Simulation summary

Within the study of doping limits (r2SCAN+rVV10, against HSE06's band edges), Al2MgTe4 (I-4, No. 82) is found to have a depth of the n-type pinning level below the bottom of the conduction band of 0.74 eV and a p-type doping limit above the VBM of 0.76 eV.
In5Pd2Sr (Immm, No. 71) was studied in r²SCAN, where its net spin moment equals 0.0 μB per atom.
Within r2SCAN+U+rVV10, Na3MoCl6 (sodium hexachloromolybdate(III)) (P-31c, No. 163) is found to have a ΔH_f of -1.8 eV/atom.
a (111)-oriented Cu3Au-type Pt3Ti surface was studied in r²SCAN (remark: on (111), with the saddle 0.46 eV below the gas), where its r²SCAN barrier height E_b for dissociative chemisorption of gaseous H2O equals 0.00 eV.
Within GGA-PBEsol, TaTi2C3 (Pnma, No. 62) is found to have a mass per unit volume of 8.42 g cm⁻³, an E_compound − E_competing phases of -1 meV/atom and a DOS at E_F of 0.26 per eV per atom.
PbCuEr (P6_3mc, No. 186) was studied in r²SCAN (remark: 4f moments left out), where its net spin moment equals 0.0 μB per atom.
Hf2Sb3Te (Cm, No. 8) was studied in r²SCAN, where its mass per unit volume equals 9.44 g cm⁻³, its E_compound − E_competing phases equals 27 meV/atom, its E_coh per atom equals 4.35 eV/atom and its DOS at E_F equals 0.40 per eV per atom.
Ag3Ca4Li (Pmm2, No. 25) was studied in r2SCAN+rVV10, where its shear modulus of elasticity equals 13 GPa and its Young's modulus E equals 35 GPa.
Pb6GeO8 (P6_3mc, No. 186) was studied in r²SCAN, where its cell volume per atom equals 21 A^3/atom.
Within r²SCAN, PaCsO3 (Pm-3m, No. 221) is found to have a shear modulus of elasticity of 73 GPa and a Young's modulus E of 187 GPa.
Within HSE06, PbLi2SiO4 (P3_121, No. 152) is found to have a calculated energy gap of 4.2 eV.
Within r²SCAN, ThN (P4/nmm) is found to have a shear modulus of elasticity of 28 GPa and a Young's modulus E of 68 GPa.
Within r²SCAN, V23Sc4Ge24Sb (C2, No. 5) is found to have a calculated energy gap of 0.0 eV.
A Ga-on-Ge substitution in ZnAg2GeTe4 (I-4, No. 82) was studied in the study of a defect (r2SCAN+rVV10, against HSE06's band edges), where its E_f(defect) at E_F = (E_V + E_C)/2 for the most favorable chemical potentials equals 0.14 eV.
Within r2SCAN+rVV10, LiNaS (P4/nmm, No. 129) is found to have a net spin moment of 0.0 μB per atom.
SbAsSe3 (Pnma, No. 62) was studied in HSE06, where its calculated energy gap equals 1.0 eV.
Within HSE06, LaNaCs2H6 (Fm-3m, No. 225) is found to have a cell volume per atom of 22 A^3/atom.
Y24La7CaO48 (R-3, No. 148) was studied in HSE06, where its ΔH_f equals -3.6 eV/atom.
Within r²SCAN, Al2ZnRh3 (P-3m1, No. 164) is found to have a shear modulus of elasticity of 112 GPa and a Young's modulus E of 285 GPa.
AsN9 (P2_1/c, No. 14) was studied in r2SCAN+rVV10, where its mass per unit volume equals 2.45 g cm⁻³, its E_compound − E_competing phases equals 672 meV/atom and its E_coh per atom equals 3.99 eV/atom.
Within GW (G0W0@r2SCAN), orthorhombic sodium fluoborate is found to have a calculated energy gap of 14.1 eV.
WScSi (P-62m, No. 189) was studied in LDA, where its shear modulus of elasticity equals 79 GPa and its Young's modulus E equals 206 GPa.
Cs2Se (Pnma) was studied in HSE06 with spin-orbit coupling, where its difference between the direct and fundamental band gaps (HSE06+SOC) equals 0.00 eV and its HSE06 band gap reduction due to spin-orbit coupling equals 0.05 eV.
A neutral vacancy on the Ag sublattice in AgSbTe (Pnma, No. 62) (Ag-rich conditions) was studied in r²SCAN, where its E_f equals 0.2 eV.
Cr47MnC48 (P-62m) was studied in r²SCAN, where its cell volume per atom equals 8 A^3/atom.
Within r2SCAN+rVV10, a (012)-oriented CNSOF5 surface (Pnma, No. 62) is found to have a surface energy of 0.1 J m-2.
Co16ReTi7Ge8 (Fm-3m, No. 225) was studied in r²SCAN, where its maximum magnetic moment on an individual atom equals 1.30 Bohr magnetons, its magnetic polarization J equals 0.56 T, its magnitude of the spin polarisation of the Fermi-level density of states equals 100 % and its E(lowest non-FM order) − E(FM) equals 65 meV per magnetic atom.
Within r²SCAN, AlTi3N (P4/mbm, No. 127) is found to have a net spin moment of 0.0 μB per atom.
InCdF5 (C2/c, No. 15) was studied in HSE06, where its calculated minimum direct band gap equals 5.40 eV and its calculated band gap including spin-orbit coupling equals 5.39 eV.
a (010)-oriented ZnMg2S3 surface (Cc, No. 9) was studied in r²SCAN, where its χ (semilocal DFT) equals 3.10 eV and its ionization potential (semilocal DFT) equals 6.66 eV.
Within r2SCAN+rVV10, NaPH2 (sodium dihydrogen phosphide) (C2/c, No. 15) is found to have a ΔH_f of -0.3 eV/atom.
Ba3SbBO3 (P6_3/mmc, No. 194) was studied in r²SCAN, where its net spin moment equals 0.0 μB per atom.